Computed values

When Cd3 Hg1 S1 Te3 [R3m] is calculated with r2SCAN+D4, the volume per atom is 32 Å³/atom.
When intermetallic MgSc₂Pd₃ [P4/mmm] (under an applied pressure of 2.5 GPa) is calculated with PBEsol (remark: without LO-TO splitting), the top zone-centre optical mode is 296 cm-1.
We ran r²SCAN on Cd3Zn2Se2Te3 [Imm2] and found that its lowest ω_opt(Γ) (< 0 if imaginary) is 28.12 cm-1.
When Li2YO6I [R-3] (at 8 GPa) is calculated with r²SCAN, the calculated min. direct gap is 4.220 eV.
When InGa2Sb3 [P63mc] is calculated with r²SCAN, the calculated bandgap is 0.0 eV.
When ordered GaP₀.₈Sb₀.₂ [Cm] is calculated with HSE06, the calculated min. direct gap is 1.550 eV.
When Nb₄RuAlC₂ (niobium ruthenium aluminum carbide) [P-6m2] is calculated with HSE12s, the volume per atom is 14 Å³/atom.
We ran LDA on TaNbCo₂Si₂ (tantalum niobium cobalt silicide) [P-4m2] and found that its calculated bandgap is 0.9 eV.
When intermetallic Zr₃Sc₃Ru₂Pt₄ [I4/mmm] is calculated with PBEsol, the lattice constant a is 4.570 angstrom, the unit-cell parameter c is 19.89 angstrom, the crystal density is 11.12 g/cm^3 and the mean NN distance is 2.807 angstrom.
We ran r²SCAN on C3 N6 Y2 [C2/m] and found that its m_e* is 0.80 m0.
We ran r²SCAN on HfTaAl2 [P4/mmm] and found that its near-Fermi-level density of states (DOS, window half-width ≈ 0.2 eV) is 0.544 states/eV per atom, its Drude ħω_p (rms average over x, y and z) is 6.073 eV, its ω_p (basal plane) is 6.101 eV, its Drude ħω_p (c-axis component) is 6.016 eV, its (ρλ)_avg over directions is 9.580 10⁻¹⁶ Ω m² and its basal-plane ρλ is 9.583 10⁻¹⁶ Ω m².
When Si3GeS4Se4 [Imm2] is calculated with HSE06+D3(BJ), the volume per atom is 24 Å³/atom.
When MgCdGe2P4 [I-4] is calculated with HSE06, the calculated min. direct gap is 2.196 eV.
We ran r²SCAN on HgTl₂PbBr₄ (mercury thallium lead bromide) [C2/m] (biaxially strained by -2.25% in the (010) plane) (remark: without LO-TO splitting) and found that its top zone-centre optical mode is 131 cm-1.
We ran r2SCANh on As2 Ga5 P2 Sb1 [R3m] and found that its calculated min. direct gap is 0.661 eV.
When Al3 As4 In2 P1 [I-4m2] is calculated with LDA, the orientationally averaged effective hole mass (harmonic average) is 0.168 m0, the isotropic shear modulus μ (Hill approximation) is 36.76 GPa, the Young's modulus (Voigt–Reuss–Hill average) is 93.99 GPa, the elastic modulus C11 is 128.5 GPa and the elastic modulus C12 is 31.37 GPa.